Calculated properties

formula  symmetry  system  functional  result
tetragonal Sc2HfIn  P4/mmm, tetragonal  -  GAM  density of states within about 0.4 eV of the Fermi level 0.979 states/eV per atom
D022 TaPd3  I4/mmm, tetragonal  -  r2SCAN+D3(BJ)+SOC  density of states within about 0.4 eV of the Fermi level 0.363 states/eV per atom
Ir7Si  Fm-3m  -  r2SCAN+rVV10  density of states within about 0.4 eV of the Fermi level 0.734 states/eV per atom
hexagonal Zr5CoSb3  P6_3/mcm, hexagonal  Ta-for-Zr substitution (17-fold site), substitution level 1/20  PBEsol  density of states within about 0.4 eV of the Fermi level 0.687 states/eV per atom
Co9B2Ge4  I-42m  neutral Co interstitial, 30-atom cell  r2SCAN  density of states within about 0.4 eV of the Fermi level 0.525 states/eV per atom; spin polarisation near the Fermi level -37.29 %; net spin moment of the cell 16.72 μB; largest spin moment on one atom 1.168 μB
trigonal Ta2W4CN5  P3m1, trigonal  Ti-for-W substitution (site 1 of 4), 25% Ti-doped  LDA  density of states within about 0.4 eV of the Fermi level 0.340 states/eV per atom
SrCaAg2  P4/mmm  Y substituting for Sr, 1 in 8  r2SCAN  density of states within about 0.4 eV of the Fermi level 0.655 states/eV per atom
triclinic PtPd8As2  P-1, triclinic  neutral As-on-Pd antisite (next to 3 As, 8 Pd and 1 Pt), 33-atom simulation cell  r2SCAN  density of states within about 0.4 eV of the Fermi level 0.585 states/eV per atom
Sc2CuSi3  Fmmm  Ti substituting for Sc (next to 2 Cu and 10 Si), 1 in 12  HSE06  density of states within about 0.4 eV of the Fermi level 0.257 states/eV per atom
cubic PdSn2  Fm-3m, cubic  neutral Sn vacancy, 24-atom simulation cell  optB88-vdW  density of states within about 0.4 eV of the Fermi level 0.437 states/eV per atom
Ca2Mg3Au2Ga  Cm  neutral Mg vacancy (next to 3 Au, 5 Ca and 4 Mg), 48-atom cell  PBEsol  density of states within about 0.4 eV of the Fermi level 0.495 states/eV per atom
hexagonal Nb3Se4  P6_3/m, hexagonal  Lu-for-Nb substitution, substitution level 1/12  optB86b-vdW  density of states within about 0.4 eV of the Fermi level 0.388 states/eV per atom
trigonal TaTi2C3  P-3m1, trigonal  B-for-C substitution (next to 3 Ta and 3 Ti), substitution level 1/12  HSE06  density of states within about 0.4 eV of the Fermi level 0.183 states/eV per atom
rhombohedral Fe3Te4  R-3, rhombohedral  P-for-Te substitution (3-fold site), substitution level 1/16  LDA  density of states within about 0.4 eV of the Fermi level 0.869 states/eV per atom; spin polarisation near the Fermi level 4.99 %; net spin moment of the cell 20.01 μB; largest spin moment on one atom 1.942 μB
NbMo5PtAg  Pmm2  neutral Mo-on-Ag antisite, 32-atom cell  SOGGA11  density of states within about 0.4 eV of the Fermi level 0.944 states/eV per atom
InSb2Te4  -  neutral In vacancy in a sheet, 28-atom cell  MS0  density of states within about 0.4 eV of the Fermi level 0.281 states/eV per atom
triclinic Ba4PtAg2  P-1, triclinic  neutral Ag vacancy, 35-atom simulation cell  PBEsol  density of states within about 0.4 eV of the Fermi level 0.635 states/eV per atom
tetragonal Cu2Sn  P4/nmm, tetragonal  Cd-for-Sn substitution, substitution level 1/8  HSE06  density of states within about 0.4 eV of the Fermi level 0.267 states/eV per atom
Y2Au2Pb  P42/mnm  (100) surface, 11.9 Å film  r2SCAN  density of states within about 0.4 eV of the Fermi level 0.552 states/eV per atom
hexagonal CrPdAs  P-62m, hexagonal  -  HSE06  density of states within about 0.4 eV of the Fermi level 0.173 states/eV per atom; spin polarisation near the Fermi level 13.64 %; largest spin moment on one atom 3.417 μB
Sc8N5  R-3m  neutral Sc vacancy (site 1 of 4), 52-atom cell  r2SCAN  density of states within about 0.4 eV of the Fermi level 0.460 states/eV per atom
monoclinic Rh5NiIn6  P2/m, monoclinic  -  PBEsol  density of states within about 0.4 eV of the Fermi level 0.418 states/eV per atom; shear modulus (Hill average) 60.44 GPa; Young's modulus (Hill average) 161.9 GPa; Poisson's ratio (Hill average) 0.339; longitudinal speed of sound in a polycrystal 4.778 km/s; transverse speed of sound in a polycrystal 2.357 km/s
Nb4GaGe  P4/mcc  -  vdW-DF2  density of states within about 0.4 eV of the Fermi level 0.717 states/eV per atom
monoclinic MgNi3  C2/m, monoclinic  In-for-Mg substitution (20-fold site), substitution level 1/9  PBEsol  density of states within about 0.4 eV of the Fermi level 1.137 states/eV per atom; spin polarisation near the Fermi level -1.90 %; net spin moment of the cell 0.634 μB; largest spin moment on one atom 0.031 μB